Computed values

| Crystal | Case | Method | Remark | Common logarithm of the gas pressure p (bar) at 25 °C | Common logarithm of the gas pressure p (bar) at 100 °C | Common logarithm of the gas pressure p (bar) at 400 °C |
|---|---|---|---|---|---|---|
| excess fluorine atom in a-Ti$_{42}$Si$_8$N$_{50}$ | in equilibrium with ideal F$_2$(g), most favorable site 50% filled, mean across cells | RPBE on rescaled r²SCAN geometries | not checked against measurements; a most stable site has a host atom moved to another place, and a lower one may have been missed; a learned potential made the glass | -132.3 | -104.0 | -54.0 |
| an extra Cl atom in amorphous Ta75Si25 | mean over cells, most stable site half filled in equilibrium with ideal Cl2 gas | r2SCAN | not checked against measurements; a most stable site has a host atom moved to another place, and a lower one may have been missed; the glass itself settled at a site, which makes this unsure; a learned potential made the glass | 33.9 | 29.1 | 20.3 |
| excess oxygen atom in a-ZrB$_2$ | mean over cells, equilibrium with ideal triplet O$_2$ gas at half occupancy of the most stable site | RPBE on rescaled r²SCAN geometries | not checked against measurements; a most stable site has a host atom moved to another place, and a lower one may have been missed; a cell of the glass isn't fully settled; a learned potential made the glass | -104.2 | -81.3 | -40.9 |
| excess fluorine atom in a-Ta$_4$N | in equilibrium with ideal F$_2$(g), most favorable site 50% filled, mean across cells | RPBE on rescaled r²SCAN geometries | not checked against measurements; a most stable site has a host atom moved to another place, and a lower one may have been missed; a learned potential made the glass | -80.6 | -62.7 | -31.2 |